Calculated properties

gaseous AlH2(CF3)
functional: PBE0-D3(BJ)
Al-H bond length (central atom to ligand): 1.575 Å
Al-C bond length (central atom to ligand): 2.030 Å
IAO charge on the central Al: 0.82 e
net Bader charge on the Al center: 2.25 e

gaseous AlHPh⁻, singlet, anion of: hydrido(phenyl)aluminium
functional: ωB97X-D3(BJ)
central atom–ligand distance d(Al–H): 1.696 Å
central atom–ligand distance d(Al–C): 2.064 Å
∠C–Al–H: 94 degrees

TS of the ligand exchange SiH₂Cl₂(g) + Al(C₂H₅)₃(g) → SiHCl₂CH₂CH₃(g) + AlH(C₂H₅)₂(g), via the spin-singlet route
functional: ωB97X-D3(BJ)
Al-H distance (forming bond): 1.70 Å
Mayer bond order between the bond-forming Al and H atoms: 0.40

gaseous AlH2(OiPr)
functional: PBE0-D3(BJ)
Al-H bond length (central atom to ligand): 1.584 Å
Al-O bond length (central atom to ligand): 1.687 Å
IAO charge on the central Al: 0.96 e
net Bader charge on the Al center: 2.31 e